Relaxed structures from a DFT study of these cases:
- Fe on Ga's site with added H near the interface of amorphous SiO2 on amorphous InGaZnO4
- Fe on Ga's site near the interface of amorphous SiO2 on amorphous InGaZnO4

They can include metastable forms and reference structures, such as a clean host or a free molecule. Learned potentials proposed many of the starting structures, and made any amorphous part.

A periodic cell (FeGa19HIn20O150Si35Zn20, charge +2, net moment 2 μB), relaxed in r2SCAN:
246
Lattice="11 0 0 0 11 0 0 0 26.3236" pbc="T T T"
O 4.764 10.256 0.123
Si 9.339 10.084 0.151
O 7.649 9.956 0.267
O 6.749 1.878 0.368
O 9.799 0.547 0.513
O 1.594 7.456 0.523
Zn 8.862 2.146 0.589
O 4.686 3.723 0.564
Zn 0.486 5.777 0.59
Ga 6.296 0.157 0.747
O 2.183 2.495 0.752
O 2.102 10.4 0.828
In 5.438 5.769 0.898
O 9.577 6.004 1.002
O 6.656 7.449 1.16
O 10.057 9.024 1.183
In 8.652 7.572 1.856
Ga 0.95 8.73 1.88
Zn 3.039 3.869 1.969
In 1.888 0.995 2.201
O 9.104 3.216 2.184
O 1.101 4.728 2.216
O 6.051 10.831 2.522
O 4.328 5.408 2.673
Zn 4.606 9.411 2.651
O 2.738 8.466 2.833
Ga 10.732 3.612 2.879
O 0.024 7.477 3.1
O 6.049 2.852 3.208
O 0.741 10.258 3.156
O 0.524 2.047 3.428
O 3.502 10.95 3.351
Zn 7.899 2.493 3.454
O 3.186 2.565 3.468
O 8.203 8.593 3.615
Zn 3.695 7.001 3.723
Ga 5.582 4.525 3.778
Zn 7.436 10.325 3.838
O 7.051 5.632 3.857
Zn 0.854 5.905 3.885
In 5.033 1.231 4.015
O 5.154 8.261 4.238
Ga 2.253 9.835 4.155
O 8.571 0.861 4.262
O 10.395 4.53 4.526
In 10.644 0.607 4.683
Zn 6.865 7.446 4.716
In 9.98 8.153 4.77
O 2.455 6.145 4.967
Ga 2.522 2.198 5.153
In 8.443 4.996 5.338
O 6.221 10.945 5.31
O 1.728 0.555 5.454
O 4.831 4.624 5.472
O 7.337 3.22 5.663
O 2.666 9.014 5.71
O 8.54 7.017 5.804
O 10.495 9.834 5.763
O 4.223 1.877 5.924
Zn 5.074 9.375 5.93
O 0.227 6.983 6.129
O 1.856 3.555 6.312
Zn 10.83 3.627 6.335
Ga 3.187 4.952 6.27
In 7.891 1.22 6.378
O 10.067 1.836 6.375
Ga 1.957 7.505 6.497
Ga 5.721 3.571 6.75
O 6.201 8.01 6.934
O 9.432 4.816 7.304
In 2.025 10.466 7.282
O 3.243 6.435 7.421
Ga 4.524 1.001 7.632
O 6.137 1.913 7.638
Ga 10.137 6.583 7.58
Zn 10.019 9.825 7.62
O 4.26 10.171 7.553
O 8.12 10.497 7.63
O 6.509 4.955 7.843
Ga 7.593 8.736 7.837
O 3.98 3.909 7.877
Zn 5.273 6.629 7.96
O 1.609 8.551 8.152
O 2.76 1.266 8.287
O 9.275 8.066 8.289
Zn 10.323 1.63 8.384
Ga 2.363 3.056 8.39
O 0.312 10.957 8.456
O 8.464 2.281 8.56
Ga 8.015 4.118 8.655
O 0.545 3.18 8.793
O 0.535 6.053 8.784
In 2.377 6.991 9.437
Ga 6.812 1.608 9.46
O 4.468 7.657 9.495
O 5.08 0.722 9.637
O 6.966 8.965 9.709
In 4.71 9.668 9.723
Zn 4.821 4.125 9.751
Ga 10.916 4.626 9.759
Zn 0.835 9.602 9.941
O 9.091 4.934 9.954
O 6.593 3.394 10.11
H 6.84 8.034 10.119
O 3.094 3.105 10.241
O 2.715 10.113 10.486
O 3.682 5.592 10.606
In 3.01 1.128 10.714
O 6.598 6.657 10.783
O 10.325 10.462 10.879
O 7.522 0.823 10.986
In 8.367 9.916 11.028
O 1.418 8.019 11.093
Fe 8.112 5.894 11.26
O 0.715 4.94 11.405
Ga 4.863 6.867 11.397
O 9.734 2.546 11.535
Zn 2.573 4.322 11.656
O 9.156 7.243 11.729
Ga 10.601 0.976 11.942
O 4.787 8.729 11.949
O 1.365 1.553 12.096
In 7.662 2.708 12.055
In 0.27 6.911 12.435
O 3.86 0.41 12.493
O 7.855 4.787 12.462
In 2.765 9.217 12.636
Zn 10.699 3.804 12.672
O 5.666 2.541 12.863
O 7.626 9.475 12.893
O 4.627 6.224 13.145
Si 4.919 1.175 13.433
O 9.923 0.036 13.468
O 2.156 7.144 13.516
Ga 5.764 9.157 13.547
O 2.894 4.427 13.568
Zn 8.549 7.872 13.581
O 10.413 5.452 13.694
O 10.465 8.408 13.74
O 5.994 0.066 13.893
Si 3.231 6.028 13.94
O 1.381 10.292 13.878
Zn 7.94 0.163 14.005
O 8.268 2.08 14.092
In 1.842 1.507 14.187
O 10.933 2.588 14.168
Si 10.833 9.892 14.227
O 6.614 7.697 14.355
In 4.9 3.844 14.453
O 4.067 9.218 14.523
O 3.992 1.896 14.583
Si 9.546 2.517 15.027
O 6.383 5.009 15.101
Si 9.801 5.432 15.188
O 8.572 6.515 15.239
Si 6.902 6.479 15.404
O 3.551 5.868 15.55
O 9.211 3.995 15.584
O 10.368 10.011 15.783
Si 4.053 9.585 16.123
O 1.7 1.778 16.169
O 10.979 5.824 16.196
O 9.746 1.531 16.284
O 5.39 10.439 16.394
O 7.895 10.797 16.438
O 2.768 10.422 16.606
Si 9.508 0.004 16.728
O 4.367 3.751 16.786
O 6.556 6.991 16.899
Si 3.552 5.182 17.034
O 4.218 8.276 17.039
Si 6.504 0.183 17.247
O 6.194 1.788 17.211
Si 2.363 0.861 17.285
O 2.057 4.922 17.555
Si 0.545 5.533 17.665
Si 4.891 2.556 17.831
Si 5.294 7.371 17.837
O 3.697 1.5 17.981
O 4.43 6.012 18.101
O 9.869 10.728 18.26
O 0.594 6.991 18.352
O 1.322 0.648 18.499
O 10.594 4.527 18.496
O 6.547 10.654 18.772
Si 10.871 0.627 19.187
O 5.316 3.239 19.227
O 5.897 8.103 19.156
O 10.104 2.047 19.284
O 2.641 8.063 19.628
Si 10.37 3.554 19.771
Si 1.192 7.36 19.791
Si 5.947 9.593 19.849
O 4.403 9.919 20.226
O 3.156 4.006 20.43
Si 4.747 3.886 20.598
O 1.369 5.997 20.624
O 0.22 8.379 20.573
O 0.077 10.999 20.649
O 0.701 3.473 20.669
O 9.159 4.106 20.716
O 5.297 5.393 20.835
Si 3.38 8.838 20.849
Si 1.805 4.532 21.116
O 6.758 9.695 21.232
Si 0.638 9.703 21.423
O 2.245 9.656 21.662
O 4.119 7.693 21.751
O 5.091 2.975 21.883
Si 5.047 6.405 22.076
Si 8.884 3.949 22.304
O 6.515 6.928 22.459
O 7.618 2.998 22.561
O 1.946 4.631 22.713
Si 6.834 10.334 22.744
O 6.143 0.798 22.806
Si 6.166 2.397 22.943
O 8.946 8.005 22.871
O 10.956 9.693 22.869
O 10.231 3.414 23.014
O 8.427 10.575 23.01
O 8.581 5.382 23.068
O 4.388 5.53 23.3
Si 7.892 6.86 23.255
Si 9.486 9.438 23.439
Si 2.949 5.026 23.9
O 6.191 9.377 23.858
O 5.768 2.845 24.462
Si 10.625 3.408 24.589
O 2.39 6.326 24.708
O 0.784 2.311 24.838
O 3.009 3.679 24.82
O 7.62 6.914 24.864
O 9.651 9.428 25.035
O 2.864 9.065 25.085
O 3.039 0.901 25.171
O 10.958 4.894 25.199
O 9.18 3.138 25.321
Si 2.288 2.348 25.452
In 8.751 5.236 25.626
In 6.226 8.441 25.646
Si 2.785 7.546 25.701
Si 3.171 10.443 25.922
Si 5.967 3.186 26.035
O 4.343 7.251 26.169
O 6.899 4.524 26.25

A periodic cell (FeGa19HIn20O150Si35Zn20), relaxed in r2SCAN:
246
Lattice="11 0 0 0 11 0 0 0 26.3236" pbc="T T T"
O 4.8 10.292 0.036
Si 9.329 10.073 0.149
O 7.642 9.974 0.242
O 6.768 1.892 0.348
O 9.802 0.545 0.45
O 1.577 7.485 0.51
Zn 8.873 2.143 0.61
O 4.696 3.723 0.554
Zn 0.486 5.792 0.617
Ga 6.296 0.178 0.742
O 2.195 2.524 0.757
O 2.153 10.459 0.815
In 5.428 5.775 0.904
O 9.579 6.013 1.014
O 6.68 7.433 1.136
O 10.025 9.026 1.2
In 8.65 7.551 1.932
Ga 0.915 8.71 1.926
Zn 3.001 3.902 2.007
In 1.889 1.01 2.208
O 9.062 3.239 2.181
O 1.076 4.743 2.225
O 6.031 10.835 2.503
O 4.297 5.415 2.658
Zn 4.594 9.414 2.698
O 2.688 8.471 2.842
Ga 10.699 3.621 2.881
O 10.955 7.469 3.107
O 0.724 10.265 3.139
O 6.013 2.876 3.169
O 0.468 2.034 3.373
O 3.493 10.952 3.358
Zn 7.865 2.511 3.475
O 3.146 2.562 3.467
Zn 3.663 7.007 3.728
O 8.168 8.597 3.664
Ga 5.565 4.547 3.774
O 7.026 5.665 3.867
Zn 0.789 5.909 3.946
Zn 7.401 10.331 3.855
In 5.015 1.255 4.01
O 8.551 0.863 4.244
O 5.127 8.253 4.23
Ga 2.223 9.86 4.169
O 10.371 4.518 4.528
In 10.621 0.631 4.693
Zn 6.837 7.454 4.82
In 9.954 8.185 4.808
O 2.426 6.153 4.955
Ga 2.518 2.22 5.175
In 8.419 4.982 5.341
O 6.172 10.957 5.29
O 1.721 0.574 5.436
O 4.783 4.628 5.45
O 7.289 3.208 5.61
O 2.664 9.028 5.711
O 8.564 6.992 5.836
O 10.575 9.847 5.773
O 4.222 1.913 5.93
Zn 5.028 9.387 5.929
O 0.211 6.981 6.114
O 1.827 3.574 6.299
Ga 3.151 4.974 6.273
In 7.868 1.244 6.375
O 10.039 1.844 6.382
Zn 10.806 3.636 6.393
Ga 1.926 7.531 6.503
Ga 5.662 3.56 6.728
O 6.199 8.017 6.88
O 9.399 4.811 7.3
In 1.991 10.485 7.287
O 3.215 6.459 7.408
O 8.125 10.517 7.544
O 6.116 1.927 7.639
Ga 10.059 6.61 7.551
Zn 9.999 9.846 7.621
O 4.241 10.184 7.56
Ga 4.502 1.01 7.65
O 6.468 4.961 7.779
O 3.935 3.924 7.881
Zn 5.264 6.648 7.947
Ga 7.527 8.79 7.896
O 1.576 8.572 8.144
O 2.726 1.287 8.262
O 9.241 8.11 8.278
Zn 10.269 1.646 8.425
Ga 2.317 3.072 8.405
O 0.283 10.989 8.476
O 8.422 2.32 8.572
O 0.488 3.229 8.749
Ga 7.939 4.155 8.653
O 0.489 6.089 8.755
In 2.346 6.993 9.429
Ga 6.779 1.637 9.475
O 4.434 7.632 9.493
O 5.037 0.766 9.631
Ga 10.84 4.676 9.725
O 6.883 9.023 9.655
In 4.782 9.653 9.718
Zn 4.762 4.122 9.761
O 9.006 5.035 9.896
Zn 0.824 9.592 9.932
O 6.56 3.439 10.126
O 3.036 3.095 10.245
H 6.813 7.468 10.287
O 2.743 10.082 10.463
O 3.626 5.575 10.626
In 3.031 1.101 10.694
O 6.614 6.579 10.702
In 8.318 9.838 10.93
O 10.306 10.372 10.903
O 7.48 0.791 10.977
O 1.403 8.018 11.086
O 9.765 2.434 11.43
O 0.617 4.928 11.384
Fe 8.181 5.695 11.394
Ga 4.85 6.842 11.351
Zn 2.456 4.307 11.645
O 9.13 7.157 11.784
Ga 10.63 0.908 11.907
O 4.797 8.676 11.961
O 1.397 1.466 12.082
In 7.706 2.622 12.061
In 0.237 6.91 12.408
O 3.909 0.374 12.466
Zn 10.434 3.863 12.633
O 8.374 4.513 12.637
In 2.767 9.212 12.596
O 5.689 2.518 12.843
O 7.626 9.474 12.871
O 4.665 6.13 13.115
Si 4.932 1.158 13.424
O 9.97 0.032 13.488
O 2.204 7.148 13.461
Zn 8.557 7.872 13.543
Ga 5.779 9.153 13.531
O 2.871 4.414 13.553
O 10.618 5.469 13.801
O 10.476 8.4 13.759
O 6.007 0.063 13.92
Zn 7.973 0.13 13.931
Si 3.239 6.01 13.899
O 1.417 10.27 13.907
O 8.269 2.026 14.141
O 10.913 2.595 14.109
In 1.823 1.536 14.155
Si 10.864 9.879 14.237
In 4.918 3.865 14.348
O 6.615 7.679 14.345
O 3.989 1.907 14.545
O 4.093 9.22 14.527
Si 9.567 2.502 15.022
O 6.377 4.999 15.119
Si 9.843 5.431 15.201
O 8.585 6.486 15.204
Si 6.923 6.466 15.387
O 3.55 5.879 15.522
O 9.263 3.984 15.597
O 10.398 10 15.801
Si 4.077 9.591 16.113
O 1.715 1.78 16.152
O 9.796 1.53 16.296
O 10.923 5.883 16.292
O 5.408 10.446 16.419
O 7.926 10.796 16.479
O 2.793 10.423 16.617
Si 9.539 0.003 16.729
O 4.37 3.757 16.771
O 6.588 6.995 16.889
Si 3.568 5.191 16.999
O 4.237 8.283 17.037
O 6.217 1.8 17.213
Si 6.531 0.196 17.251
Si 2.385 0.871 17.265
O 2.074 4.949 17.549
Si 0.564 5.552 17.703
Si 4.906 2.573 17.807
Si 5.319 7.374 17.814
O 3.716 1.514 17.969
O 4.451 6.017 18.075
O 9.907 10.725 18.268
O 0.624 7.004 18.405
O 1.357 0.665 18.497
O 10.641 4.531 18.548
O 6.563 10.677 18.785
O 5.912 8.112 19.143
Si 10.909 0.622 19.185
O 5.333 3.254 19.21
O 10.138 2.039 19.306
O 2.674 8.083 19.66
Si 10.396 3.544 19.8
Si 1.236 7.362 19.833
Si 5.975 9.598 19.843
O 4.439 9.931 20.253
O 3.165 3.96 20.435
Si 4.761 3.881 20.585
O 1.432 5.991 20.645
O 0.264 8.365 20.636
O 0.121 10.989 20.647
O 0.713 3.469 20.718
O 9.169 4.087 20.727
O 5.273 5.4 20.83
Si 3.415 8.856 20.878
Si 1.836 4.519 21.135
O 6.802 9.689 21.219
Si 0.673 9.711 21.453
O 2.281 9.676 21.693
O 4.147 7.708 21.777
O 5.129 2.971 21.865
Si 5.069 6.41 22.081
Si 8.9 3.947 22.319
O 6.551 6.915 22.42
O 7.639 2.991 22.581
O 1.986 4.634 22.726
Si 6.86 10.323 22.735
O 6.165 0.788 22.79
O 8.974 8.008 22.848
Si 6.183 2.387 22.943
O 10.978 9.716 22.891
O 10.245 3.421 23.03
O 8.451 10.575 23.012
O 8.602 5.389 23.051
Si 7.916 6.866 23.243
O 4.42 5.544 23.314
Si 9.504 9.434 23.447
O 6.221 9.347 23.829
Si 2.972 5.061 23.917
O 5.762 2.831 24.451
Si 10.64 3.437 24.608
O 2.404 6.378 24.682
O 0.808 2.348 24.84
O 3.026 3.725 24.842
O 7.635 6.926 24.843
O 9.649 9.39 25.04
O 3.06 0.947 25.142
O 2.862 9.101 25.075
O 10.97 4.929 25.196
O 9.203 3.16 25.345
Si 2.309 2.384 25.465
In 8.752 5.257 25.65
Si 2.78 7.587 25.704
In 6.235 8.457 25.655
Si 3.195 10.487 25.901
Si 5.971 3.195 26.025
O 6.888 4.546 26.201
O 4.334 7.28 26.176

A periodic cell (FeGa19HIn20O150Si35Zn20, charge +1, net moment 5 μB), relaxed in r2SCAN:
246
Lattice="11 0 0 0 11 0 0 0 26.3236" pbc="T T T"
O 4.796 10.259 0.071
Si 9.344 10.073 0.151
O 7.655 9.949 0.258
O 6.76 1.87 0.361
O 9.803 0.538 0.496
O 1.587 7.459 0.522
Zn 8.864 2.135 0.61
O 4.699 3.713 0.564
Zn 0.487 5.769 0.605
Ga 6.305 0.152 0.75
O 2.203 2.492 0.757
O 2.147 10.418 0.827
In 5.438 5.758 0.902
O 9.575 5.998 0.994
O 6.656 7.437 1.154
O 10.053 9.014 1.187
In 8.65 7.557 1.863
Ga 0.941 8.699 1.908
Zn 3.02 3.868 1.992
In 1.904 0.985 2.211
O 9.073 3.211 2.196
O 1.088 4.713 2.216
O 6.046 10.798 2.515
O 4.312 5.388 2.665
Zn 4.611 9.382 2.689
O 2.734 8.446 2.838
Ga 10.715 3.591 2.873
O 0.003 7.451 3.1
O 0.747 10.235 3.15
O 6.025 2.82 3.18
O 0.49 2.01 3.385
O 3.511 10.925 3.365
O 3.163 2.537 3.471
Zn 7.881 2.489 3.492
O 8.19 8.575 3.609
Zn 3.678 6.975 3.735
Ga 5.566 4.492 3.767
O 7.034 5.6 3.837
Zn 7.434 10.306 3.844
Zn 0.819 5.88 3.921
In 5.039 1.205 4.027
Ga 2.249 9.823 4.167
O 8.564 0.838 4.26
O 5.147 8.222 4.253
O 10.387 4.498 4.513
In 10.639 0.595 4.683
Zn 6.856 7.414 4.726
In 9.96 8.138 4.778
O 2.441 6.115 4.962
Ga 2.535 2.178 5.175
In 8.427 4.962 5.328
O 6.215 10.908 5.307
O 1.73 0.535 5.447
O 4.806 4.579 5.452
O 7.319 3.173 5.615
O 2.662 8.989 5.71
O 8.519 6.985 5.775
O 10.482 9.822 5.754
O 4.235 1.857 5.932
Zn 5.077 9.34 5.955
O 0.213 6.962 6.107
O 1.854 3.536 6.305
Ga 3.181 4.939 6.277
In 7.899 1.196 6.393
O 10.066 1.806 6.375
Zn 10.828 3.6 6.351
Ga 1.939 7.487 6.505
Ga 5.696 3.528 6.738
O 6.202 7.985 6.958
O 9.435 4.781 7.24
In 2.031 10.448 7.291
O 3.238 6.423 7.409
O 6.145 1.883 7.634
Ga 10.124 6.54 7.571
Zn 10.016 9.804 7.622
O 4.255 10.148 7.56
O 8.109 10.473 7.644
Ga 4.534 0.971 7.656
O 6.505 4.929 7.779
O 3.976 3.894 7.88
Ga 7.579 8.715 7.89
Zn 5.278 6.604 8
O 1.584 8.536 8.137
O 2.764 1.258 8.28
O 9.28 8.043 8.257
Zn 10.314 1.614 8.415
Ga 2.355 3.046 8.396
O 0.309 10.947 8.444
O 8.46 2.267 8.543
Ga 7.965 4.098 8.654
O 0.551 6.014 8.731
O 0.531 3.176 8.765
In 2.355 6.976 9.437
Ga 6.845 1.544 9.47
O 4.42 7.642 9.49
O 5.092 0.694 9.63
Ga 10.867 4.619 9.728
Zn 4.796 4.107 9.789
O 9.059 5.045 9.804
O 6.964 8.88 9.752
In 4.738 9.633 9.76
Zn 0.845 9.605 9.942
O 6.587 3.359 10.077
H 6.803 7.911 10.138
O 3.066 3.101 10.241
O 2.735 10.105 10.478
O 3.614 5.57 10.622
In 3.028 1.119 10.71
O 6.534 6.559 10.712
O 10.36 10.444 10.893
O 7.554 0.72 10.976
O 1.418 8.031 11.07
In 8.444 9.747 11.093
Fe 8.175 5.927 11.285
O 9.758 2.498 11.396
O 0.583 4.977 11.39
Ga 4.853 6.807 11.396
Zn 2.41 4.305 11.634
O 9.163 7.478 11.726
Ga 10.631 0.988 11.916
In 7.694 2.663 12.017
O 4.786 8.664 11.981
O 1.4 1.562 12.073
In 0.234 6.999 12.418
O 3.916 0.385 12.456
O 8.267 4.594 12.513
Zn 10.312 3.964 12.622
In 2.775 9.25 12.643
O 5.676 2.542 12.785
O 7.625 9.51 12.984
O 4.608 6.039 13.144
Si 4.922 1.2 13.409
O 9.951 0.079 13.463
O 2.192 7.169 13.461
O 2.755 4.402 13.553
Zn 8.587 7.918 13.641
Ga 5.768 9.181 13.563
O 10.5 5.581 13.765
O 10.51 8.462 13.816
O 5.978 0.106 13.938
Si 3.161 5.979 13.916
O 1.419 10.361 13.878
Zn 7.943 0.193 14.003
In 1.811 1.695 14.148
O 8.243 2.088 14.114
O 10.866 2.681 14.083
Si 10.877 9.963 14.241
In 4.945 3.932 14.281
O 6.562 7.658 14.313
O 3.983 1.99 14.503
O 4.073 9.243 14.531
Si 9.527 2.574 15.009
O 6.383 5.011 15.154
Si 9.808 5.5 15.209
O 8.558 6.569 15.256
Si 6.885 6.497 15.402
O 3.494 5.86 15.527
O 9.212 4.056 15.575
O 10.418 10.106 15.8
O 1.703 1.846 16.146
Si 4.043 9.615 16.124
O 9.753 1.608 16.287
O 10.94 5.89 16.267
O 5.403 10.425 16.427
O 7.913 10.836 16.447
O 2.769 10.476 16.593
Si 9.523 0.077 16.726
O 4.363 3.765 16.78
O 6.525 7.049 16.884
Si 3.538 5.176 17.009
O 4.162 8.301 17.044
O 6.195 1.8 17.213
Si 6.517 0.201 17.25
Si 2.36 0.917 17.255
O 2.047 4.921 17.561
Si 0.551 5.558 17.699
Si 4.893 2.584 17.812
Si 5.255 7.399 17.82
O 3.695 1.532 17.973
O 4.407 6.03 18.074
O 9.865 10.783 18.263
O 0.636 7.01 18.394
O 1.316 0.711 18.471
O 10.595 4.563 18.54
O 6.566 10.675 18.781
O 5.862 8.127 19.146
Si 10.881 0.66 19.186
O 5.329 3.255 19.218
O 10.104 2.073 19.324
O 2.678 8.101 19.661
Si 10.368 3.58 19.802
Si 1.241 7.376 19.825
Si 5.959 9.61 19.846
O 4.43 9.96 20.27
O 3.157 3.962 20.438
O 0.115 0.007 20.635
Si 4.753 3.886 20.589
O 0.259 8.382 20.613
O 0.695 3.502 20.703
O 9.155 4.128 20.747
O 1.442 6.014 20.652
O 5.26 5.409 20.83
Si 3.411 8.873 20.885
Si 1.83 4.533 21.131
O 6.791 9.684 21.223
Si 0.663 9.724 21.437
O 2.269 9.686 21.695
O 4.146 7.723 21.786
O 5.122 2.985 21.876
Si 5.056 6.415 22.082
Si 8.893 3.949 22.333
O 6.543 6.904 22.438
O 7.635 2.99 22.589
O 1.974 4.624 22.727
Si 6.845 10.323 22.735
O 6.151 0.788 22.79
Si 6.176 2.387 22.944
O 8.965 8.002 22.869
O 10.962 9.723 22.873
O 10.242 3.409 23.032
O 8.434 10.573 23.018
O 8.596 5.379 23.107
O 4.406 5.543 23.316
Si 7.904 6.865 23.263
Si 9.497 9.439 23.443
O 6.203 9.354 23.839
Si 2.967 5.037 23.914
O 5.764 2.823 24.46
Si 10.642 3.406 24.607
O 2.396 6.34 24.705
O 0.807 2.315 24.844
O 3.027 3.693 24.835
O 7.622 6.927 24.866
O 9.663 9.412 25.036
O 2.868 9.071 25.084
O 3.061 0.912 25.157
O 10.973 4.895 25.204
O 9.202 3.133 25.343
Si 2.31 2.354 25.46
In 8.754 5.234 25.62
In 6.22 8.446 25.65
Si 2.784 7.555 25.708
Si 3.194 10.454 25.911
Si 5.973 3.177 26.032
O 6.9 4.523 26.224
O 4.338 7.252 26.179

A periodic cell (FeGa19HIn20O150Si35Zn20, net moment 4 μB), relaxed in r2SCAN:
246
Lattice="11 0 0 0 11 0 0 0 26.3236" pbc="T T T"
Si 9.325 10.09 0.107
O 4.761 10.303 0.064
O 7.632 9.976 0.175
O 9.767 0.563 0.443
O 6.73 1.901 0.41
O 1.556 7.486 0.521
Zn 8.848 2.162 0.63
O 4.649 3.761 0.573
Zn 0.46 5.791 0.594
Ga 6.291 0.165 0.733
O 2.173 2.523 0.734
O 2.11 10.446 0.817
In 5.414 5.806 0.934
O 9.555 6.036 0.997
O 6.657 7.475 1.157
O 10.009 9.048 1.176
In 8.647 7.58 1.915
Ga 0.927 8.733 1.908
Zn 3.007 3.894 1.99
In 1.907 1.022 2.203
O 9.046 3.253 2.199
O 1.069 4.75 2.207
O 6.072 10.791 2.495
O 4.317 5.416 2.686
Zn 4.635 9.388 2.706
O 2.721 8.469 2.832
Ga 10.691 3.635 2.88
O 10.963 7.492 3.094
O 0.743 10.259 3.146
O 6.007 2.857 3.165
O 0.451 2.032 3.32
O 3.526 10.943 3.327
O 3.146 2.549 3.45
Zn 7.867 2.516 3.504
Zn 3.672 7.004 3.747
O 8.169 8.556 3.685
Ga 5.571 4.525 3.796
O 7.033 5.641 3.933
Zn 0.807 5.926 3.918
Zn 7.424 10.303 3.867
In 5.051 1.217 4.015
O 8.567 0.843 4.242
Ga 2.261 9.857 4.152
O 5.144 8.229 4.257
O 10.367 4.552 4.516
In 10.656 0.63 4.659
In 9.97 8.196 4.803
O 2.431 6.15 4.941
Zn 6.843 7.417 4.879
Ga 2.574 2.226 5.184
O 6.178 10.892 5.281
O 1.764 0.574 5.398
In 8.403 4.955 5.424
O 4.783 4.592 5.459
O 7.309 3.155 5.564
O 2.655 9.027 5.708
O 10.525 9.876 5.78
O 4.275 1.9 5.925
O 8.61 6.977 5.877
Zn 5.045 9.328 5.964
O 0.212 7.026 6.112
O 10.135 1.887 6.308
O 1.884 3.578 6.277
Zn 10.89 3.685 6.34
Ga 3.172 4.992 6.289
In 7.956 1.249 6.364
Ga 1.917 7.541 6.519
Ga 5.652 3.505 6.738
O 6.221 7.944 6.93
O 9.477 4.793 7.317
In 2.019 10.508 7.258
O 3.053 6.408 7.444
Ga 10.017 6.651 7.515
O 6.165 1.831 7.6
O 6.625 4.907 7.644
O 4.258 10.146 7.567
O 8.129 10.539 7.557
Ga 4.537 0.965 7.676
Zn 10.025 9.878 7.663
O 4.032 3.929 7.915
Ga 7.519 8.821 7.895
O 2.778 1.282 8.224
O 1.597 8.634 8.183
Zn 10.407 1.7 8.342
Zn 5.613 6.578 8.299
O 9.232 8.156 8.287
O 8.53 2.236 8.447
O 0.342 0.022 8.455
Ga 2.434 3.058 8.483
Ga 7.97 4.04 8.648
O 0.595 3.284 8.77
O 0.36 6.182 8.794
Ga 6.892 1.414 9.372
In 2.282 6.971 9.403
O 4.374 7.608 9.481
O 6.857 9 9.623
O 5.088 0.682 9.669
Ga 10.748 4.701 9.667
In 4.788 9.587 9.735
O 6.659 3.233 9.92
Zn 4.902 4.125 9.867
O 8.917 4.936 9.977
Zn 0.963 9.652 9.973
O 3.2 3.045 10.268
O 6.172 5.899 10.383
O 3.397 5.587 10.603
O 2.882 10.114 10.731
O 7.712 0.648 10.841
O 10.346 10.321 10.826
In 8.412 9.577 10.872
In 3.19 1.121 10.956
O 1.41 8.021 11.103
O 0.53 4.963 11.329
Fe 7.838 5.939 11.316
Ga 4.745 6.697 11.306
O 9.777 2.51 11.395
Zn 2.349 4.242 11.534
O 9.061 7.315 11.585
Ga 10.595 0.891 11.788
In 7.742 2.631 11.775
O 1.296 1.591 11.93
O 4.771 8.459 12.04
H 7.012 6.763 12.3
O 5.721 2.486 12.353
In 0.188 6.888 12.351
Zn 10.548 3.835 12.601
O 7.617 4.601 12.589
In 2.71 8.932 12.723
O 7.59 9.425 12.79
O 3.618 1.08 13.047
O 4.575 5.678 13.075
O 9.937 0.042 13.369
O 2.203 6.851 13.398
Si 5.121 1.502 13.532
O 2.45 4.146 13.466
Zn 8.54 7.882 13.548
Ga 5.767 9.174 13.515
O 5.952 0.1 13.627
Zn 7.928 0.183 13.633
O 10.224 5.501 13.635
O 10.427 8.379 13.684
O 1.379 10.168 13.752
In 5.96 4.179 13.912
Si 3.122 5.598 13.896
In 1.899 2.002 13.964
O 8.217 2.075 13.978
O 10.854 2.671 14.121
Si 10.841 9.883 14.124
O 6.661 7.793 14.456
O 4.083 9.209 14.498
O 5.115 2.485 14.79
Si 9.459 2.527 14.948
Si 9.758 5.434 15.181
O 8.662 6.637 15.407
O 9.074 4.008 15.505
O 6.358 5.3 15.522
O 3.426 5.629 15.487
Si 7.012 6.726 15.64
O 10.355 10.023 15.68
O 2.122 1.998 15.942
O 0.037 5.649 16.128
Si 4.063 9.681 16.068
O 9.71 1.538 16.197
O 5.378 10.599 16.261
O 2.746 10.496 16.504
O 7.894 10.743 16.486
Si 9.497 10.997 16.64
Si 3.594 5.103 17.015
Si 2.477 0.992 17.12
O 4.41 3.732 17.06
O 6.673 7.363 17.083
O 4.247 8.445 17.08
Si 6.507 0.175 17.241
O 6.323 1.776 17.399
O 2.094 4.924 17.629
Si 0.58 5.487 17.629
Si 4.969 2.515 17.935
Si 5.265 7.483 17.884
O 3.792 1.406 17.993
O 4.444 6.102 17.975
O 1.27 0.943 18.196
O 9.94 10.751 18.165
O 0.564 6.98 18.269
O 10.592 4.531 18.493
O 6.439 10.522 18.725
Si 10.929 0.703 19.031
O 10.076 2.056 19.289
O 5.721 8.067 19.336
O 5.352 3.075 19.416
O 2.592 8.093 19.597
Si 1.144 7.371 19.712
Si 10.345 3.564 19.766
Si 5.85 9.597 19.902
O 4.323 9.955 20.334
O 0.297 0.023 20.441
O 3.125 4.013 20.431
O 0.152 8.39 20.484
O 1.328 6.02 20.57
O 0.66 3.503 20.694
Si 4.706 3.841 20.665
O 9.119 4.104 20.704
O 5.278 5.349 20.865
Si 3.321 8.809 20.864
Si 1.777 4.571 21.094
Si 0.601 9.714 21.319
O 6.71 9.769 21.253
O 4.047 7.643 21.743
O 2.167 9.553 21.716
O 4.959 3.002 22.024
Si 5.022 6.396 22.071
Si 8.825 3.957 22.289
O 6.485 6.957 22.423
O 7.539 3.023 22.54
O 1.932 4.716 22.691
O 10.811 9.824 22.702
Si 6.738 10.355 22.782
O 6.062 0.824 22.878
O 8.903 8.033 22.858
Si 6.103 2.423 23
O 10.159 3.414 23.02
O 8.54 5.401 23.034
O 8.318 10.597 23.103
Si 7.854 6.876 23.233
O 4.387 5.557 23.334
Si 9.429 9.476 23.414
O 6.074 9.354 23.842
Si 2.932 5.061 23.897
O 5.773 2.884 24.523
Si 10.576 3.433 24.592
O 2.374 6.35 24.723
O 0.748 2.349 24.832
O 2.978 3.7 24.792
O 7.577 6.921 24.841
O 9.709 9.435 24.996
O 3.004 0.929 25.135
O 2.84 9.089 25.084
O 10.914 4.927 25.18
O 9.144 3.166 25.348
Si 2.258 2.375 25.439
In 8.713 5.266 25.641
In 6.189 8.457 25.649
Si 2.759 7.577 25.713
Si 3.161 10.48 25.904
Si 5.951 3.216 26.096
O 4.312 7.283 26.197
O 6.884 4.553 26.318
